Simulation summary

crystal  case  functional  remark  result
gaseous GeH2Ph  name: dihydrido(phenyl)germanium  ωB97M-V//ωB97X-D3(BJ)  not checked against measurements  VIE 7.53 eV; adiabatic ionization potential 6.77 eV; vertical EA 1.11 eV; electron affinity E(optimized neutral) − E(optimized anion) 1.75 eV; VDE (anion) 2.24 eV
gaseous HfO  name: hafnium monoxide  PBE0-D3(BJ)//ωB97X-D3(BJ)  not checked against measurements  VIE 7.78 eV
gaseous SeF2  name: selenium difluoride  CCSD(T)//ωB97X-D3(BJ)  not checked against measurements  VIE 10.03 eV; adiabatic ionization potential 9.87 eV; vertical EA 0.16 eV; VDE (anion) 3.29 eV
gaseous Mo(PhEt)(CO)  name: carbonyl(ethylbenzene)molybdenum  B2GP-PLYP-D3(BJ)//ωB97X-D3(BJ)  not checked against measurements  VIE 6.58 eV; adiabatic ionization potential 6.42 eV; electron affinity E(optimized neutral) − E(optimized anion) 0.84 eV; VDE (anion) 1.05 eV
gaseous Si(allyl)Cl3  name: (allyl)trichlorosilane  PBE0-D3(BJ)//ωB97X-D3(BJ)  not checked against measurements  VIE 9.59 eV; adiabatic ionization potential 9.04 eV; electron affinity E(optimized neutral) − E(optimized anion) 0.48 eV; VDE (anion) 2.65 eV
gaseous TeCl(SH)  name: chloro(sulfanyl)tellurium  PBE0-D3(BJ)//ωB97X-D3(BJ)  not checked against measurements  VIE 8.72 eV; adiabatic ionization potential 8.51 eV; vertical EA 0.64 eV; electron affinity E(optimized neutral) − E(optimized anion) 2.03 eV; VDE (anion) 3.35 eV
gaseous GeMe3(vinyl)  name: trimethyl(vinyl)germane  r2SCAN-D4//ωB97X-D3(BJ)  not checked against measurements  VIE 9.09 eV; adiabatic ionization potential 8.64 eV
gaseous MoHCl  name: chlorohydridomolybdenum  ωB97M-V//ωB97X-D3(BJ)  not checked against measurements  VIE 8.57 eV; adiabatic IE with rearrangement upon ionization 8.05 eV; vertical EA 1.04 eV; electron affinity E(optimized neutral) − E(optimized anion) 1.75 eV; VDE (anion) 2.41 eV
gaseous SnCl2(OtBu)  name: (tert-butoxo)dichlorotin  ωB97M-V//ωB97X-D3(BJ)  not checked against measurements  VIE 8.98 eV; vertical EA 2.89 eV; electron affinity E(optimized neutral) − E(optimized anion) 3.77 eV; VDE (anion) 4.41 eV
gaseous SiH(OMe)  name: hydrido(methoxo)silicon  ωB97M-V//ωB97X-D3(BJ)  not checked against measurements  VIE 8.98 eV; adiabatic ionization potential 8.43 eV; vertical EA 0.08 eV; electron affinity E(optimized neutral) − E(optimized anion) 0.27 eV; VDE (anion) 0.41 eV
gaseous Zn(OtBu)2  name: bis(tert-butoxo)zinc  B2GP-PLYP-D3(BJ)//ωB97X-D3(BJ)  not checked against measurements  VIE 9.44 eV; adiabatic ionization potential 9.00 eV; electron affinity E(optimized neutral) − E(optimized anion) 0.39 eV; VDE (anion) 1.67 eV
gaseous MoF2(NH2)  name: amidodifluoromolybdenum  B2GP-PLYP-D3(BJ)//ωB97X-D3(BJ)  not checked against measurements  VIE 8.79 eV; adiabatic ionization potential 8.40 eV
gaseous CH3CO  name: acetyl radical  PBE0-D3(BJ)//ωB97X-D3(BJ)  not checked against measurements  VIE 8.61 eV; VDE (anion) 0.58 eV
gaseous SbHCl  name: chlorohydridoantimony  B2GP-PLYP-D3(BJ)//ωB97X-D3(BJ)  not checked against measurements  VIE 8.47 eV; adiabatic ionization potential 8.43 eV; vertical EA 1.43 eV; electron affinity E(optimized neutral) − E(optimized anion) 1.58 eV; VDE (anion) 1.63 eV
gaseous SiH2(SiMe3)  name: dihydrido(trimethylsilyl)silicon  r2SCAN-D4//ωB97X-D3(BJ)  not checked against measurements  VIE 7.85 eV; vertical EA 0.82 eV; electron affinity E(optimized neutral) − E(optimized anion) 1.44 eV; VDE (anion) 2.05 eV
gaseous Cu(PMe3)  name: (trimethylphosphine)copper  ωB97M-V//ωB97X-D3(BJ)  not checked against measurements  VIE 5.10 eV; adiabatic ionization potential 5.02 eV; AEA (anion consists of loosely bound fragments) 0.57 eV; vertical detachment energy of the anion (weakly bound fragments) 1.31 eV
gaseous MoEtCl3  name: trichloro(ethyl)molybdenum  PBE0-D3(BJ)//ωB97X-D3(BJ)  not checked against measurements  VIE 8.43 eV; adiabatic IE with rearrangement upon ionization 8.10 eV; vertical EA 1.50 eV; electron affinity E(optimized neutral) − E(optimized anion) 2.21 eV; VDE (anion) 2.90 eV
gaseous CH2FCF2  name: 1,1,2-trifluoroethyl radical  CCSD(T)//ωB97X-D3(BJ)  not checked against measurements  VIE 9.81 eV; vertical EA 0.30 eV; AEA (anion consists of loosely bound fragments) 2.26 eV; vertical detachment energy of the anion (weakly bound fragments) 4.44 eV
gaseous Si(vinyl)F3  name: trifluoro(vinyl)silane  CCSD(T)//ωB97X-D3(BJ)  not checked against measurements  VIE 11.53 eV; adiabatic ionization potential 10.77 eV
gaseous WOF4  name: tetrafluorooxotungsten  CCSD(T)//ωB97X-D3(BJ)  not checked against measurements  VIE 14.36 eV; adiabatic ionization potential 13.08 eV; vertical EA 1.87 eV; electron affinity E(optimized neutral) − E(optimized anion) 2.42 eV; VDE (anion) 2.99 eV
gaseous HtBu-amd  name: N,N'-di-tert-butylacetamidine  B2GP-PLYP-D3(BJ)//ωB97X-D3(BJ)  -  VIE 7.91 eV; adiabatic ionization potential 7.36 eV
gaseous TaH2Cl2  name: dichlorodihydridotantalum  r2SCAN-D4//ωB97X-D3(BJ)  not checked against measurements  VIE 7.90 eV; adiabatic ionization potential 7.65 eV; vertical EA 1.10 eV; electron affinity E(optimized neutral) − E(optimized anion) 1.37 eV; VDE (anion) 1.81 eV
gaseous CO2  name: carbon dioxide  B2GP-PLYP-D3(BJ)//ωB97X-D3(BJ)  -  VIE 14.00 eV; adiabatic ionization potential 13.90 eV
gaseous AlMe2(CH2SiMe3)  name: dimethyl(trimethylsilylmethyl)aluminium  r2SCAN-D4//ωB97X-D3(BJ)  this method's mean absolute error is over its lab check's limit  VIE 8.56 eV
gaseous HNiPr2  name: diisopropylamine  PBE0-D3(BJ)//ωB97X-D3(BJ)  -  VIE 8.23 eV; adiabatic ionization potential 7.54 eV
gaseous SiF2(OEt)  name: ethoxodifluorosilicon  PBE0-D3(BJ)//ωB97X-D3(BJ)  not checked against measurements  VIE 9.31 eV; adiabatic ionization potential 7.80 eV; vertical EA 1.05 eV; electron affinity E(optimized neutral) − E(optimized anion) 1.91 eV; VDE (anion) 2.81 eV
gaseous Co(C2Me2)(CO)(NO)  name: (2-butyne)(carbonyl)(nitrosyl)cobalt  PBE0-D3(BJ)//ωB97X-D3(BJ)  not checked against measurements  VIE 7.32 eV; adiabatic ionization potential 7.14 eV
gaseous RhF  name: rhodium monofluoride  r2SCAN-D4//ωB97X-D3(BJ)  not checked against measurements; an electronic state is unsure  VIE 9.09 eV; adiabatic ionization potential 9.01 eV; vertical EA 1.38 eV
gaseous ReO2  name: rhenium dioxide  CCSD(T)//ωB97X-D3(BJ)  -  VIE 9.66 eV
gaseous Fe(C4H6)(CO)3  name: (butadiene)tricarbonyliron  ωB97M-V//ωB97X-D3(BJ)  not checked against measurements  VIE 7.98 eV; adiabatic ionization potential 7.27 eV
gaseous CoCp(C2H4)  name: (cyclopentadienyl)(ethylene)cobalt  r2SCAN-D4//ωB97X-D3(BJ)  not checked against measurements  VIE 7.35 eV; adiabatic ionization potential 6.91 eV; vertical EA 0.27 eV; electron affinity E(optimized neutral) − E(optimized anion) 0.73 eV; VDE (anion) 0.75 eV
gaseous InBr3(NHMe2)  name: tribromo(dimethylamine)indium  ωB97M-V//ωB97X-D3(BJ)  not checked against measurements  VIE 10.10 eV; adiabatic ionisation energy (cation relaxes to weakly associated fragments) 9.10 eV; vertical EA 0.16 eV; electron affinity E(optimized neutral) − E(optimized anion) 1.51 eV; VDE (anion) 2.62 eV